First-principles data

Formula	System	Method	Remark	Result
a-Al2O3 with a surface OH coverage of 7.2 per nm²	reaction O-H* + MoOCl4 → O-MoOCl3* + HCl at a full inhibitor layer of aniline (bound by aniline + OH* → C6H6N* + H2O; 4.5 per nm²), less one molecule per cell,, in-plane cell area 1.11 nm²	HSE06-D3(BJ)//r2SCAN+rVV10	not checked against measurements; from a constrained structure, not a true saddle; one patch of a glass that a learned potential made; the slab has a lower form; the true top may be higher	E_TS relative to the separated reactants 0.45 eV; activation energy from the adsorbed state 1.89 eV; transition-state destabilization by the inhibitor (positive if raised), inhibited minus uninhibited surface at their respective best sites 1.83 eV
bare (110) face of tungsten	reaction [C5H7O2]* + AlMe2(OiPr) → Me* + [C5H7O2]AlMe(OiPr)* (AlMe2(OiPr) = isopropoxodimethylaluminium) at a full inhibitor layer of acetylacetone (enol) (bound by Hacac → C5H7O2* + ½ H2; 2.7 per nm²), in-plane cell area 1.48 nm²	rev-vdW-DF2//r2SCAN+rVV10	not checked against measurements; from a constrained structure, not a true saddle	E_TS relative to the separated reactants 0.48 eV; activation energy from the adsorbed state 0.98 eV
amorphous Si3N4 with surface densities of 4.3 NH2 and 4.3 NH per nm²	reaction N-H* + Ru(EtCp)2 → N-Ru(EtCp)* + EtCpH (Ru(EtCp)2 = bis(ethylcyclopentadienyl)ruthenium) at a full inhibitor layer of benzotriazole (bound by benzotriazole + NH2* → C6H4N3* + NH3; 3.4 per nm²), in-plane cell area 1.16 nm²	optB88-vdW//r2SCAN+rVV10	not checked against measurements; a structure isn't fully relaxed; from a constrained structure, not a true saddle; its edge-sharing tetrahedra may be unusually reactive; one patch of a glass that a learned potential made; the slab has a lower form	E_TS relative to the separated reactants 5.43 eV; activation energy from the adsorbed state 6.36 eV; transition-state destabilization by the inhibitor (positive if raised), inhibited minus uninhibited surface at their respective best sites 4.14 eV
a-SiO2 with a surface OH coverage of 4.1 per nm²	reaction Mo(cht)(CO)3 → Mo(cht)(CO)2* + CO (Mo(cht)(CO)3 = tricarbonyl(cycloheptatriene)molybdenum) at a full inhibitor layer of trimethoxy(propyl)silane (bound by Si(nPr)(OMe)3 + H* → SiC5H13O2* + CH4O; 2.8 per nm²), less one molecule per cell,, in-plane cell area 1.45 nm²	ωB97M-V//r2SCAN+rVV10	not checked against measurements; from a constrained structure, not a true saddle; one patch of a glass that a learned potential made; the slab has a lower form	E_TS relative to the separated reactants 0.24 eV; activation energy from the adsorbed state 1.27 eV; transition-state destabilization by the inhibitor (positive if raised), inhibited minus uninhibited surface at their respective best sites -0.11 eV
bare (0001) face of ruthenium	reaction HfI4 → HfI3* + I* at a full inhibitor layer of acetic acid (bound by AcOH → C2H3O2* + ½ H2; 7.6 per nm²), in-plane cell area 1.57 nm²	r2SCAN+rVV10	not checked against measurements; from a constrained structure, not a true saddle; the inhibitors move aside, over an unknown barrier; the top may be a constrained point on the way into the layer	E_TS relative to the separated reactants 0.48 eV; transition-state destabilization by the inhibitor (positive if raised), inhibited minus uninhibited surface at their respective best sites 6.06 eV
a-HfO2 with a surface OH coverage of 6.7 per nm²	reaction O-H* + Hf(NEtMe)4 → O-Hf(NEtMe)3* + HNEtMe (Hf(NEtMe)4 = tetrakis(ethylmethylamido)hafnium) at a full inhibitor layer of butylphosphonic acid (bound by BuPO3H2 + OH* → PC4H10O3* + H2O; 3.3 per nm²), less one molecule per cell,, in-plane cell area 1.19 nm²	rev-vdW-DF2//r2SCAN+rVV10	not checked against measurements; one patch of a glass that a learned potential made	E_TS relative to the separated reactants -0.72 eV; activation energy from the adsorbed state 0.44 eV; transition-state destabilization by the inhibitor (positive if raised), inhibited minus uninhibited surface at their respective best sites 1.04 eV; ΔE, separated reactants → adsorbed products -0.77 eV; reaction energy including product desorption, relative to the separated reactants -1.25 eV
bare (111) face of copper	reaction Hf(NMe2)4 → C8H23HfN4* + H* (by C-H scission; Hf(NMe2)4 = tetrakis(dimethylamido)hafnium) at a full inhibitor layer of pivalic acid (bound by tBuCOOH → C5H9O2* + ½ H2; 3.4 per nm²), less one molecule per cell,, in-plane cell area 1.48 nm²	rev-vdW-DF2//r2SCAN+rVV10	not checked against measurements; the inhibitors move aside, over an unknown barrier	E_TS relative to the separated reactants 0.10 eV; activation energy from the adsorbed state 1.02 eV
amorphous WO3 with 4.1 OH per nm² (a model of tungsten's native oxide)	reaction MoCl5 → MoCl4* + Cl* at a full inhibitor layer of butylphosphonic acid (bound by BuPO3H2 + OH* → PC4H10O3* + H2O; 1.4 per nm²), less one molecule per cell,, 1.46 nm² cell	optB88-vdW//r2SCAN+rVV10	not checked against measurements; an unconfirmed saddle; one patch of a glass that a learned potential made	E_TS relative to the separated reactants -1.00 eV; activation energy from the adsorbed state 0.02 eV; transition-state destabilization by the inhibitor (positive if raised), inhibited minus uninhibited surface at their respective best sites -0.18 eV
bare (100) face of TiN	reaction [C4H9S]* + Mo(NtBu)2(NMe2)2 → NMe2* + [C4H9S]Mo(NtBu)2(NMe2) (Mo(NtBu)2(NMe2)2 = bis(tert-butylimido)bis(dimethylamido)molybdenum) at a full inhibitor layer of butanethiol (bound by BuSH → C4H9S* + ½ H2; 5.6 per nm²), less one molecule per cell,, in-plane cell area 1.78 nm²	r2SCAN+rVV10	not checked against measurements; from a constrained structure, not a true saddle; the reference layer relaxed to a lower form	E_TS relative to the separated reactants 5.02 eV